Computed values

Within LDA, the Ba-Ca-Zn compound BaCaZn (space group I4mm, No. 107) is found to have a calculated E_gap of 0.0 eV. In2Ga3AsSb4(100) (space group Imm2, No. 44) (t_film = 8.7 Å) was studied in r²SCAN, where its ionization energy equals 4.7 eV. Within PBEsol, the neutral Ge vacancy (site 1 of 2) in ordered Y4Ge2.5Sn0.5 (space group I-4, No. 82) (28-site supercell, all Δμ = 0 relative to the elemental phases) is found to have a formation energy of 3.2 eV. Within vdW-DF-cx, the (11-20) facet of Y-In-Sn compound YInSn (space group P3m1, No. 156) (t_film = 4.6 Å) is found to have a N(E) within ~0.2 eV of EF of 0.720 states/eV per atom. Within SCAN+rVV10, a Ra dopant on a Cs site in cesium fluoroborate (space group Pnma, No. 62) (substitution level 1/4) is found to have a calculated largest spacing between adjacent energy levels near the Fermi level of 6.896 eV and a calculated energy separation between the highest filled and lowest empty states of 0.000 eV. A Ca dopant on a Mg site in chalcopyrite magnesium silicon diphosphide (substitution level 1/10) was studied in PBEsol, where its ΔE_sub equals -0.4 eV. Within PBEsol, Ti6In2O (titanium indium oxide) (space group Fm-3m, No. 225) (remark: doubtful: the gap is so narrow that the bands may be crossed or inverted) is found to have a calculated E_gap of 0.1 eV. A 2D sheet of HfTiS2Se2 (space group C2/m, No. 12) (number of layers: 1) was studied in rVV10, where its ΔHf equals -1.3 eV/atom. Within LDA, a neutral Al self-interstitial in InGa2AlO6 (indium gallium aluminum oxide) (space group R-3, No. 148) (40-site supercell, all Δμ = 0 relative to the elemental phases) (remark: doubtful: it includes the strain energy of another functional's geometry) is found to have a formation energy of -0.2 eV. The neutral F vacancy (3-fold site) in AgNi2GaF8 (silver nickel gallium fluoride) (space group Cmmm, No. 65) (24 atoms per supercell) was studied in r²SCAN, where its total spin magnetic moment of the cell equals 7 μ_B and its largest atomic spin magnetic moment equals 1.731 μ_B. Within HSE06, Hf6C5O(010) (space group C2/m, No. 12) (t_film = 4.9 Å) (remark: doubtful: it includes the strain energy of another functional's geometry) is found to have a surface formation energy of 4.5 J/m2. Within r2SCAN+rVV10, the V-Mn-Al compound V5Mn6Al (space group Immm, No. 71) (remark: doubtful) is found to have a N(E) within ~0.4 eV of EF of 0.443 states/eV per atom, a spin polarization near the Fermi level of 25.67 % and a largest atomic spin magnetic moment of 2.723 μ_B. Within AM05, the (001) surface of Ti2NbIn (space group Cmcm) (9.4 Å film) is found to have a work function of 3.9 eV. B27-titanium monoboride was studied in r²SCAN, where its N(E) within ~0.4 eV of EF equals 0.491 states/eV per atom. The (110) facet of Mn2TiS4 (manganese titanium sulfide) (space group C2/m, No. 12) (t_film = 9.4 Å) was studied in PET-OMat-S (machine-learned potential), where its surface formation energy equals 0.5 J/m2. ZnHg2Te3 (space group Cmc21) was studied in HSE06 (remark: doubtful: it includes the strain energy of another functional's geometry), where its ΔHf equals -0.4 eV/atom. Within HSE06, the (110) facet of Ir-Cu-Al compound Ir4CuAl5 (space group P4/mmm, No. 123) (t_film = 6.3 Å) is found to have a calculated E_gap of 0.0 eV. Mg3RhAl3Si2 (space group P-62m) was studied in HSE06, where its calculated E_gap equals 0.0 eV. An In dopant on a Ga site in V-Rh-Ga compound VRh3Ga2 (space group P4/mmm, No. 123) (substitution level 1/8) was studied in r²SCAN, where its N(E) within ~0.4 eV of EF equals 0.578 states/eV per atom. Within PBEsol, a Co dopant on a Ni site (12-fold site) in TiNi5Si (titanium nickel silicide) (space group P4/mmm, No. 123) (substitution level 1/20) is found to have a N(E) within ~0.4 eV of EF of 0.231 states/eV per atom. Within r2SCAN-L, the neutral P vacancy (site 3 of 4) in Au4InP10 (gold indium phosphide) (space group R3m, No. 160) (30-site supercell, all Δμ = 0 relative to the elemental phases) (remark: doubtful: it includes the strain energy of another functional's geometry) is found to have a formation energy of 1.0 eV. The neutral Al vacancy (site 2 of 2) in LiAgAl2Se4 (lithium silver aluminum selenide) (space group I-4, No. 82) (32-site supercell, all Δμ = 0 relative to the elemental phases) was studied in SevenNet-l3i5 (machine-learned potential), where its formation energy equals 3.9 eV. The neutral Zn vacancy in Ti2ZnO (titanium zinc oxide) (space group P2_1/m, No. 11) (32-site supercell, all Δμ = 0 relative to the elemental phases) was studied in PBEsol (remark: doubtful: it relaxed to a cell whose proportions differ from the given one's by over 8%), where its formation energy equals 2.1 eV. Within LDA, NaYSSe(11-20) (space group R3m, No. 160) (t_film = 6.0 Å) is found to have an EA of 3.1 eV. Within HSE06, the neutral vanadium vacancy (next to 8 V) in V-Rh compound V8Rh (space group I4/mmm, No. 139) (supercell of 27 atoms, under rhodium-rich conditions) (remark: doubtful: it includes the strain energy of another functional's geometry) is found to have a formation energy of 2.7 eV. Within PBEsol, K2HfZrO6 (potassium hafnium zirconium oxide) (space group Cm, No. 8) is found to have a mean electronic dielectric constant ε∞ of 3.879 and a polarization-averaged long-wavelength refractive index of 1.969. Within r2SCAN+SOC, the (101) facet of Mg-Zr compound Mg5Zr4 (space group I4/mmm, No. 139) (t_film = 7.6 Å) is found to have a N(E) within ~0.2 eV of EF of 0.999 states/eV per atom. Within WC, antifluorite magnesium methanide(111) (t_film = 15.7 Å) is found to have an EA of 2.2 eV. CaTaPd6 (space group P4/mmm) was studied in N12, where its cell volume per atom equals 16 A^3/atom. AgCo4MnSe8 (space group F-43m) was studied in r2SCAN-L, where its net magnetization equals 0.3 μ_B/atom. Within TASK, orthorhombic beryllium silicon nitride (space group Pna2_1, No. 33) is found to have a calculated largest spacing between adjacent energy levels near the Fermi level of 6.574 eV and a calculated energy separation between the highest filled and lowest empty states of 6.574 eV. Within HSE06, the (100) facet of Ni2GaGe2 (nickel gallium germanide) (space group Pmmn, No. 59) (t_film = 6.0 Å) is found to have a N(E) within ~0.2 eV of EF of 0.323 states/eV per atom.